According to optB86b-vdW, the (110) facet of Rh8 Sn1 (I4/mmm, No. 139) (11.5 Å slab) (remark: doubtful: it includes the strain energy of another functional's geometry) has a surface energy of 2.75 J/m2.

At the r2SCAN meta-GGA level, the (100) facet of F8 Ni2 Pt1 (C2/m, No. 12) (9.2 Å slab) (remark: not the ground state) shows a surface energy of 0.59 J/m2.

According to BEEF-vdW, the (010) facet of C6 Nb2 Ta3 V1 (C2/m, No. 12) (4.7 Å slab) (remark: doubtful: it includes the strain energy of another functional's geometry) has a surface energy of 3.40 J/m2.

According to EAM (force field), the (101) facet of Al4 Cu1 Ti5 (P4/mmm, No. 123) (5.5 Å slab) has a surface energy of 1.31 J/m2.

At the r2SCAN meta-GGA level, the (001) facet of Co1 Ga5 Ir6 (Immm, No. 71) (6.4 Å slab) (remark: doubtful: it includes the strain energy of another functional's geometry) shows a surface energy of 1.63 J/m2.

According to GGA-PBEsol, the (100) facet of Ni1 P1 Ta1 (Pnma, No. 62) (9.1 Å slab) has a surface energy of 2.75 J/m2.

At the r2SCAN+D3(BJ)-ATM level, the (010) facet of Cs1 F5 Rb4 (C2/m, No. 12) (8.0 Å slab) shows a surface energy of 0.42 J/m2.

According to r2SCAN meta-GGA, the (100) facet of S5 Sc5 Se1 (C2/m, No. 12) (10.9 Å slab) has a surface energy of 1.54 J/m2.

According to MS-B86bl, the (110) facet of Be1 Ge1 Sb2 (I-42d, No. 122) (8.2 Å slab) (remark: doubtful: it includes the strain energy of another functional's geometry) has a surface energy of 0.68 J/m2.

At the MACE-MPA-0 (machine-learned potential) level, the (100) facet of Ca1 Mn1 Ni1 P2 (I-4m2, No. 119) (5.7 Å slab) shows a surface energy of 1.37 J/m2.

According to r2SCAN meta-GGA, the (110) facet of Cu1 Ga5 Ti4 (P4/m, No. 83) (4.4 Å slab) has a surface energy of 2.10 J/m2.

According to HSE06 hybrid DFT, the (001) facet of Al1 Pd4 (P2_13, No. 198) (6.6 Å slab) (remark: doubtful: it includes the strain energy of another functional's geometry) has a surface energy of 1.52 J/m2.